{"formula": "tetragonal Ni₇GaAs₂", "sg": "I4/mmm, #139", "case": "(100) face, film thickness 5.4 Å", "xc": "DFT-HSE06", "remark": "doubtful: the cells may differ in a second way, such as a distortion that only some of them made, so their differences needn't come from the stated change", "near-Fermi-level density of states (DOS, window half-width ≈ 0.2 eV) [states/eV per atom]": 0.338}
{"formula": "hexagonal Sc₃CoAl₃Sn₂", "sg": "P6̄2m, #189", "case": "(101̄0) face, film thickness 18.0 Å", "xc": "DFT-r2SCAN", "near-Fermi-level density of states (DOS, window half-width ≈ 0.2 eV) [states/eV per atom]": 0.379}
{"formula": "rhombohedral BaPdNiGa", "sg": "R3m, #160", "case": "(112̄0) face, film thickness 8.6 Å", "xc": "MGGAC", "near-Fermi-level density of states (DOS, window half-width ≈ 0.2 eV) [states/eV per atom]": 0.542}
{"formula": "hexagonal HfZrSn", "sg": "P6̄2m, #189", "xc": "r²SCAN+SOC", "near-Fermi-level density of states (DOS, window half-width ≈ 0.2 eV) [states/eV per atom]": 0.479}
{"formula": "tetragonal TiNbSb", "sg": "I4mm, #107", "case": "(100) face, film thickness 5.3 Å", "xc": "DFT-PBEsol", "near-Fermi-level density of states (DOS, window half-width ≈ 0.2 eV) [states/eV per atom]": 1.363}
{"formula": "hexagonal EuHgPb", "sg": "P6₃mc, #186", "case": "(101̄0) face, film thickness 8.6 Å", "xc": "DFT-r2SCAN", "remark": "doubtful: the average over energy may be far from the value at the Fermi level itself, and can even change the other way", "near-Fermi-level density of states (DOS, window half-width ≈ 0.2 eV) [states/eV per atom]": 1.005, "spin polarization around the Fermi energy [%]": 70.32}
{"formula": "monoclinic NbSnSe₄", "sg": "C2/m, #12", "case": "isolated sheet, 1 layer thick", "xc": "DFT-r2SCAN", "near-Fermi-level density of states (DOS, window half-width ≈ 0.2 eV) [states/eV per atom]": 0.437}
{"formula": "hexagonal Mg₆In₂Ga", "sg": "P6̄2m, #189", "case": "(101̄0) face, film thickness 13.9 Å", "xc": "r²SCAN+SOC", "remark": "doubtful: the k-mesh, or the interpolation on it, may be too coarse", "near-Fermi-level density of states (DOS, window half-width ≈ 0.2 eV) [states/eV per atom]": 0.268}
{"formula": "tetragonal YFe₂BSi", "sg": "I4mm, #107", "xc": "DFT-HSE06", "near-Fermi-level density of states (DOS, window half-width ≈ 0.2 eV) [states/eV per atom]": 0.410, "spin polarization around the Fermi energy [%]": -20.43, "highest spin magnetic moment among all atomic sites [Bohr magnetons]": 3.002}
{"formula": "orthorhombic Au₃In₅Sn", "sg": "Imm2, #44", "xc": "vdW-DF3-opt1", "near-Fermi-level density of states (DOS, window half-width ≈ 0.2 eV) [states/eV per atom]": 0.341}
{"formula": "monoclinic Sr₂ScZrO₆", "sg": "P2₁/c, #14", "case": "(010) face, film thickness 11.6 Å", "xc": "GAM", "near-Fermi-level density of states (DOS, window half-width ≈ 0.2 eV) [states/eV per atom]": 1.025}
{"formula": "LaCu₂SnSb", "case": "(110) slab, ~9 Å slab cut parallel to {100} of the tetragonal parent structure, with Au occupying the outermost Cu sites", "xc": "DFT-PBEsol", "near-Fermi-level density of states (DOS, window half-width ≈ 0.2 eV) [states/eV per atom]": 0.450}
{"formula": "orthorhombic Fe₃Al₂", "sg": "Fdd2, #43", "xc": "DFT-HSE06", "near-Fermi-level density of states (DOS, window half-width ≈ 0.2 eV) [states/eV per atom]": 0.264, "spin polarization around the Fermi energy [%]": -61.46, "highest spin magnetic moment among all atomic sites [Bohr magnetons]": 2.809}
{"formula": "monoclinic In₃Ga₂Te₅", "sg": "C2/m, #12", "xc": "DFT-HSE06", "near-Fermi-level density of states (DOS, window half-width ≈ 0.2 eV) [states/eV per atom]": 0.331}
{"formula": "rhombohedral TiZrTaSe₆", "sg": "R3, #146", "xc": "MGGAC", "near-Fermi-level density of states (DOS, window half-width ≈ 0.2 eV) [states/eV per atom]": 0.427}
{"formula": "Ti₅MoMn₆", "case": "(001) slab, ~12 Å slab cut parallel to the {110} planes of the cubic parent structure", "xc": "SOGGA", "near-Fermi-level density of states (DOS, window half-width ≈ 0.2 eV) [states/eV per atom]": 1.065, "spin polarization around the Fermi energy [%]": -23.60, "highest spin magnetic moment among all atomic sites [Bohr magnetons]": 1.749}
{"formula": "trigonal HgSbAs", "sg": "P3m1, #156", "xc": "DFT-HSE06", "near-Fermi-level density of states (DOS, window half-width ≈ 0.2 eV) [states/eV per atom]": 0.240, "average electron speed at the Fermi level [10⁵ m/s]": 8.454}
{"formula": "Hf2Zr3C5", "sg": "C2/m", "xc": "DFT-PBEsol", "near-Fermi-level density of states (DOS, window half-width ≈ 0.2 eV) [states/eV per atom]": 0.151, "Hill-averaged shear modulus GH [GPa]": 178.0, "aggregate Young's modulus Y (VRH) [GPa]": 428.7, "isotropic Poisson ratio (VRH)": 0.204, "longitudinal sound speed in the polycrystalline material [km s⁻¹]": 7.230, "transverse elastic wave velocity in the polycrystal [km s⁻¹]": 4.408}
{"formula": "CuIrS₂", "case": "(112̄0) slab, ≈14-Å-thick layer with the outermost Ir substituted by Ti, indices in the ordered crystal's lattice basis", "xc": "DFT-PBEsol", "near-Fermi-level density of states (DOS, window half-width ≈ 0.2 eV) [states/eV per atom]": 0.380}
{"formula": "trigonal Hf₃NbAl₂C₂", "sg": "P3m1, #156", "xc": "DFT-r2SCAN", "near-Fermi-level density of states (DOS, window half-width ≈ 0.2 eV) [states/eV per atom]": 0.317}
{"formula": "orthorhombic LaNi₃Zn₂", "sg": "Cmcm, #63", "case": "(110) face, film thickness 18.4 Å", "xc": "WC", "near-Fermi-level density of states (DOS, window half-width ≈ 0.2 eV) [states/eV per atom]": 0.654}
{"formula": "tetragonal LaCoPdSb₂", "sg": "P4/nmm, #129", "case": "(110) face, film thickness 4.5 Å", "xc": "HSE12s", "near-Fermi-level density of states (DOS, window half-width ≈ 0.2 eV) [states/eV per atom]": 0.556}
{"formula": "orthorhombic Fe₂Pt₃", "sg": "Fdd2, #43", "xc": "mBEEF", "near-Fermi-level density of states (DOS, window half-width ≈ 0.2 eV) [states/eV per atom]": 0.673, "spin polarization around the Fermi energy [%]": -48.05, "highest spin magnetic moment among all atomic sites [Bohr magnetons]": 3.354}
{"formula": "MnIr₂Al₄", "case": "(0001) slab, approximately 13 Å thick, indexed in the unit cell of the ordered structure", "xc": "HSE03", "near-Fermi-level density of states (DOS, window half-width ≈ 0.2 eV) [states/eV per atom]": 0.331, "spin polarization around the Fermi energy [%]": -44.11, "highest spin magnetic moment among all atomic sites [Bohr magnetons]": 3.861}